Computed values

At the GGA-PBEsol level, VTa2TiN4 (P3m1) shows a density of electronic states g(E) within roughly 0.2 eV on either side of the Fermi level of 0.413 states/eV per atom.
According to vdW-DF3-opt2, monoclinic InZn2Au8 (C2/m) has a density of electronic states g(E) within roughly 0.4 eV on either side of the Fermi level of 0.279 states/eV per atom.
At the HSE level, Na2SrSe2 (P-3m1) shows a CBM effective mass of 0.24 m₀.
At the LMBJ level, α-Mg2C3 (-1% equibiaxial strain in (001)) shows a CBM effective mass of 0.52 m₀.
According to GGA-PBEsol, NaGeBiTe3 (P3m1) has an E_form of -0.36 eV per atom.
At the r²SCAN level, orthorhombic Al3Ru5 (Cmmm) (remark: not the ground state) shows a density of electronic states g(E) within roughly 0.2 eV on either side of the Fermi level of 0.566 states/eV per atom, a spin polarization ratio near the Fermi energy of -3.18 % and a maximum spin magnetic moment on a single atom of 1.512 μB.
At the GFN1-xTB (tight binding) level, rhombohedral GeBi2Te4 (R-3m) (under uniaxial strain of -1.2% in the [11-20] direction) shows a strain energy per atom of 0.385 meV atom⁻¹ and a uniaxial stress (+ tensile, − compressive) of -0.417 GPa.
At the HSE level, trigonal Mo3TiSi2C6 (P3m1) shows a calculated E_g of 0.00 eV.
According to LAK, trigonal Ga2In4N3As3 (P3m1) has a density of electronic states g(E) within roughly 0.4 eV on either side of the Fermi level of 0.108 states/eV per atom.
At the PET-OMAD-S (machine-learned potential) level, B8 AlP (-2.25% equibiaxial strain in (11-20)) shows a volume of 15.5 Å³ per atom.
At the HSE level, cubic In2PbO4 (Fd-3m) shows a VRH Poisson's ratio of 0.406, a polycrystalline longitudinal sound velocity of 4.627 km s⁻¹, a polycrystalline transverse sound velocity of 1.838 km s⁻¹ and a θ_D^el of 250.0 K.
According to HISS+SOC, tetragonal Al5InAg (P4/mmm) (in the unit cell of AgInGa5) has a calculated E_g of 0.00 eV.
According to r²SCAN, orthorhombic NiPtCo2 (Amm2) has a net magnetization of 1.26 Bohr magnetons per atom.
According to GGA-PBEsol, monoclinic Ge4Sn2Te3Se3 (C2/m) has an E_form of -0.21 eV per atom.
At the HSE06+D3 level, rhombohedral AlSCl (R3m) shows a calculated E_g (direct) of 5.209 eV and a median energy of optical transitions of 9.377 eV.
According to MACE-MPA-0 (machine-learned potential), tetragonal CuSr4O5 (I4/m) has a volume of 16.0 Å³ per atom.
According to SevenNet-l3i5 (machine-learned potential), tetragonal Co2ZrSi3 (I4/mmm) has a shear modulus (VRH average) of 39.06 GPa, a polycrystalline Young's modulus (Hill) of 108.6 GPa, an elastic constant C11 of 202.5 GPa, an elastic constant C12 of 122.5 GPa, an elastic constant C13 of 155.5 GPa and an elastic constant C33 of 254.5 GPa.
At the vdW-DF3-opt1 level, trigonal In2VZr3C2 (P3m1) shows a volume of 16.8 Å³ per atom.
At the r²SCAN level, hexagonal V3N (P6_322) shows a density of electronic states g(E) within roughly 0.2 eV on either side of the Fermi level of 1.120 states/eV per atom.
According to BEEF-vdW, cubic Pd3V (Pm-3m) (remark: doubtful) has an average electron speed at the Fermi level of 2.118 10⁵ m/s.
According to HISS, hexagonal Co3Nb2Ge (P6_3/mmc) has a density of electronic states g(E) within roughly 0.4 eV on either side of the Fermi level of 0.600 states/eV per atom.
According to rev-vdW-DF2, monoclinic GaSc3Sb4Se4Te8 (Pm) has a volume of 29.0 Å³ per atom.
At the HSE level, ScNiC2 (P4/nmm) shows a calculated E_g of 0.00 eV.
According to GGA-PBEsol, rhombohedral Al13C2 (R-3m) (remark: without LO-TO splitting) has a highest Γ-point phonon frequency of 832 cm⁻¹.